Simulation summary

Compound, Space group, Method, Remark, Result
Cs3Rb2CuBiSb, "R3m, No. 160", PET-OMat-S (machine-learned potential), -, G_VRH 6.03 GPa; Young's modulus E in the Hill approximation 15.55 GPa; largest normal-mode wavenumber at the simulation cell's Brillouin-zone center 197.9 cm-1; ΔH_mix relative to Cs3Rb2CuSb2 (R-3m) and Cs3Rb2CuBi2 (R-3m) 0.497 meV/atom; Poisson's ratio (Voigt–Reuss–Hill average) 0.289; longitudinal sound velocity vl (polycrystalline) 2.133 km s⁻¹
Mn2Pd3Au6, "C2/m, No. 12", PET-OMat-S (machine-learned potential), -, G_VRH 39.17 GPa; Young's modulus E in the Hill approximation 106.9 GPa; Poisson's ratio (Voigt–Reuss–Hill average) 0.365; longitudinal sound velocity vl (polycrystalline) 3.542 km s⁻¹; isotropic aggregate VS 1.635 km s⁻¹; θD from elastic constants 215.0 K
NbVP8, C2, PET-OMAD-S (machine-learned potential), -, G_VRH 77.80 GPa; Young's modulus E in the Hill approximation 192.6 GPa; largest normal-mode wavenumber at the simulation cell's Brillouin-zone center 491.4 cm-1; ΔH_mix relative to VP4 (C2/c) and NbP4 (C2/c) 14.90 meV/atom; Poisson's ratio (Voigt–Reuss–Hill average) 0.238; longitudinal sound velocity vl (polycrystalline) 7.504 km s⁻¹
PbMn2Cl6, "P-31m, No. 162", DFT-PBEsol, -, G_VRH 13.72 GPa; Young's modulus E in the Hill approximation 36.86 GPa; C11 63.05 GPa; C12 34.09 GPa; C13 30.22 GPa; C33 45.08 GPa
RbKAu2S2, "Amm2, No. 38", SevenNet-0 (machine-learned potential), -, G_VRH 3.36 GPa; Young's modulus E in the Hill approximation 8.99 GPa; Poisson's ratio (Voigt–Reuss–Hill average) 0.340
half-Heusler NaCdAs, -, DFT (LDA), -, G_VRH 29.63 GPa; Young's modulus E in the Hill approximation 74.64 GPa; C11 90.54 GPa; C12 32.35 GPa; C44 29.99 GPa; Poisson's ratio (Voigt–Reuss–Hill average) 0.260
IrPdNi2Si2, P4mm, SevenNet-l3i5 (machine-learned potential), -, G_VRH 57.43 GPa; Young's modulus E in the Hill approximation 160.1 GPa; C11 307.0 GPa; C12 233.6 GPa; C13 198.8 GPa; C33 383.4 GPa
Cd4Hg6Se4TeS5, "Pm, No. 6", Stillinger-Weber (force field), -, G_VRH 24.92 GPa; Young's modulus E in the Hill approximation 65.33 GPa; largest normal-mode wavenumber at the simulation cell's Brillouin-zone center 362.5 cm-1; ΔH_mix relative to Cd2Hg3Se2Te3 (R3m) and Cd2Hg3Se2S3 (R3m) 15.45 meV/atom; Poisson's ratio (Voigt–Reuss–Hill average) 0.311; longitudinal sound velocity vl (polycrystalline) 3.614 km s⁻¹
ordered In0.5Al0.5Cl3, "C2, No. 5", MACE-MPA-0+D3(BJ) (machine-learned potential), -, G_VRH 9.92 GPa; Young's modulus E in the Hill approximation 25.04 GPa; Poisson's ratio (Voigt–Reuss–Hill average) 0.262
CsReCl6, R-3, PET-OMat-S (machine-learned potential), -, G_VRH 2.58 GPa; Young's modulus E in the Hill approximation 6.81 GPa; C11 8.54 GPa; C12 3.92 GPa; C13 3.72 GPa; C33 19.70 GPa
Ta2NbWRu2, "Cmmm, No. 65", PET-OMAD-S (machine-learned potential), -, G_VRH 95.59 GPa; Young's modulus E in the Hill approximation 253.7 GPa; Poisson's ratio (Voigt–Reuss–Hill average) 0.327; longitudinal sound velocity vl (polycrystalline) 5.030 km s⁻¹; isotropic aggregate VS 2.550 km s⁻¹; θD from elastic constants 338.9 K
Fe5Pt3Pd2, "P4/mmm, No. 123", EAM (force field), -, G_VRH 57.95 GPa; Young's modulus E in the Hill approximation 158.1 GPa; C11 298.1 GPa; C12 122.3 GPa; C13 175.0 GPa; C33 214.7 GPa
NbIr2Cu, "I4/mmm, No. 139", PET-OMat-S (machine-learned potential), -, G_VRH 98.57 GPa; Young's modulus E in the Hill approximation 260.9 GPa; C11 330.6 GPa; C12 180.3 GPa; C13 214.1 GPa; C33 339.8 GPa
Co3Cu, "P3m1, No. 156", MACE-MPA-0 (machine-learned potential), -, G_VRH 79.59 GPa; Young's modulus E in the Hill approximation 207.9 GPa; C11 300.4 GPa; C12 144.6 GPa; C13 94.50 GPa; C33 338.5 GPa
Ba4Ca8AlPb3, "Cm, No. 8", PET-OMat-S (machine-learned potential), -, G_VRH 11.68 GPa; Young's modulus E in the Hill approximation 29.23 GPa; largest normal-mode wavenumber at the simulation cell's Brillouin-zone center 208.4 cm-1; ΔH_mix relative to BaCa2Al (Cmcm) and BaCa2Pb (Cmcm) 0.124 meV/atom; Poisson's ratio (Voigt–Reuss–Hill average) 0.252; longitudinal sound velocity vl (polycrystalline) 3.011 km s⁻¹
SrCa5HfO8, "Immm, No. 71", MACE-MPA-0 (machine-learned potential), -, G_VRH 65.46 GPa; Young's modulus E in the Hill approximation 161.1 GPa; largest normal-mode wavenumber at the simulation cell's Brillouin-zone center 586.6 cm-1; ΔH_mix relative to Sr6HfO8 (Fm-3m) and Ca6HfO8 (Fm-3m) 14.24 meV/atom; Poisson's ratio (Voigt–Reuss–Hill average) 0.231; longitudinal sound velocity vl (polycrystalline) 6.587 km s⁻¹
Y2Pt2Bi, P4/mbm, DFT-PBEsol, -, G_VRH 37.14 GPa; Young's modulus E in the Hill approximation 99.49 GPa; C11 150.9 GPa; C12 85.57 GPa; C13 81.17 GPa; C33 134.5 GPa
Hf2Ni2GaBi, "I-42d, No. 122", PET-OMat-S (machine-learned potential), -, G_VRH 71.19 GPa; Young's modulus E in the Hill approximation 179.1 GPa; C11 232.3 GPa; C12 72.13 GPa; C13 69.04 GPa; C33 225.7 GPa
Y8CuAu5Zn2, "I4/mmm, No. 139", MACE-MPA-0 (machine-learned potential), -, G_VRH 33.25 GPa; Young's modulus E in the Hill approximation 86.72 GPa; largest normal-mode wavenumber at the simulation cell's Brillouin-zone center 144.4 cm-1; ΔH_mix relative to Y4Au3Zn (P4/mmm) and Y4Cu3Zn (P4/mmm) 0.881 meV/atom; Poisson's ratio (Voigt–Reuss–Hill average) 0.304; longitudinal sound velocity vl (polycrystalline) 3.734 km s⁻¹
Fe5Ni, "C2/m, No. 12", MACE-MPA-0 (machine-learned potential), not the ground state, G_VRH 35.06 GPa; Young's modulus E in the Hill approximation 94.85 GPa; Poisson's ratio (Voigt–Reuss–Hill average) 0.353; longitudinal sound velocity vl (polycrystalline) 4.364 km s⁻¹; isotropic aggregate VS 2.081 km s⁻¹; θD from elastic constants 308.3 K
Mo2Zn, "P-3m1, No. 164", PET-MAD-S 1.6 (machine-learned potential), -, G_VRH 97.08 GPa; Young's modulus E in the Hill approximation 251.7 GPa; C11 353.5 GPa; C12 166.8 GPa; C13 126.5 GPa; C33 316.2 GPa
Ag2SnGeSi2P6, "P1, No. 1", PET-OMAD-S (machine-learned potential), -, G_VRH 33.63 GPa; Young's modulus E in the Hill approximation 88.62 GPa; largest normal-mode wavenumber at the simulation cell's Brillouin-zone center 491.6 cm-1; ΔH_mix relative to AgGeSiP3 (Cm) and AgSnSiP3 (Cm) 3.699 meV/atom; Poisson's ratio (Voigt–Reuss–Hill average) 0.317; longitudinal sound velocity vl (polycrystalline) 5.378 km s⁻¹
Y2ScAlO6, P21/c, MACE-MPA-0 (machine-learned potential), -, G_VRH 95.23 GPa; Young's modulus E in the Hill approximation 242.8 GPa; Poisson's ratio (Voigt–Reuss–Hill average) 0.275; longitudinal sound velocity vl (polycrystalline) 7.843 km s⁻¹; isotropic aggregate VS 4.371 km s⁻¹; θD from elastic constants 641.6 K
Nb6W, "C2/m, No. 12", PET-OMAD-S (machine-learned potential), -, G_VRH 31.74 GPa; Young's modulus E in the Hill approximation 89.37 GPa; largest normal-mode wavenumber at the simulation cell's Brillouin-zone center 210.4 cm-1; Poisson's ratio (Voigt–Reuss–Hill average) 0.408; longitudinal sound velocity vl (polycrystalline) 4.480 km s⁻¹; isotropic aggregate VS 1.765 km s⁻¹
K2AuCoO4, "Amm2, No. 38", DFT-PBEsol, -, G_VRH 16.29 GPa; Young's modulus E in the Hill approximation 42.42 GPa; largest on-site spin moment 1.464 μB; Poisson's ratio (Voigt–Reuss–Hill average) 0.302; longitudinal sound velocity vl (polycrystalline) 3.575 km s⁻¹; isotropic aggregate VS 1.904 km s⁻¹
Mg2Cd3S4Te, "R3m, No. 160", PET-OMat-S (machine-learned potential), -, G_VRH 16.13 GPa; Young's modulus E in the Hill approximation 43.50 GPa; C11 74.10 GPa; C12 36.03 GPa; C13 31.99 GPa; C33 82.63 GPa
Ti3NbMo2Al4, P1, PET-OMAD-S (machine-learned potential), -, G_VRH 63.58 GPa; Young's modulus E in the Hill approximation 164.9 GPa; largest normal-mode wavenumber at the simulation cell's Brillouin-zone center 366.3 cm-1; ΔH_mix relative to Ti2MoAl2 (C2/m) and Nb2MoAl2 (C2/m) -2.234 meV/atom; Poisson's ratio (Voigt–Reuss–Hill average) 0.297; longitudinal sound velocity vl (polycrystalline) 6.229 km s⁻¹
Sb2SSe2, "R-3m, No. 166", PET-OMat-S+D3(BJ) (machine-learned potential), -, G_VRH 18.54 GPa; Young's modulus E in the Hill approximation 47.72 GPa; C11 78.11 GPa; C12 27.29 GPa; C13 26.12 GPa; C33 39.87 GPa
Y5Ir2O12, "C2/m, No. 12", DFT (r2SCAN), doubtful, G_VRH 67.74 GPa; Young's modulus E in the Hill approximation 178.6 GPa; Poisson's ratio (Voigt–Reuss–Hill average) 0.319; longitudinal sound velocity vl (polycrystalline) 6.143 km s⁻¹; isotropic aggregate VS 3.170 km s⁻¹; θD from elastic constants 446.7 K
Ca2Au3Zn6, "P-62m, No. 189", PET-OMat-S (machine-learned potential), -, G_VRH 13.60 GPa; Young's modulus E in the Hill approximation 37.68 GPa; C11 71.02 GPa; C12 47.39 GPa; C13 47.52 GPa; C33 64.97 GPa
LaInZnTeSe2, "Pm, No. 6", MACE-MPA-0 (machine-learned potential), -, G_VRH 11.83 GPa; Young's modulus E in the Hill approximation 29.09 GPa; largest normal-mode wavenumber at the simulation cell's Brillouin-zone center 186.8 cm-1; ΔH_mix relative to LaInZnTe3 (P21/m) and LaInZnSe3 (P21/m) -2.917 meV/atom; Poisson's ratio (Voigt–Reuss–Hill average) 0.229; longitudinal sound velocity vl (polycrystalline) 2.576 km s⁻¹
Ru4Co9Cu, P3m1, PET-OMat-S (machine-learned potential), -, G_VRH 104.2 GPa; Young's modulus E in the Hill approximation 265.0 GPa; C11 351.4 GPa; C12 132.9 GPa; C13 108.3 GPa; C33 345.2 GPa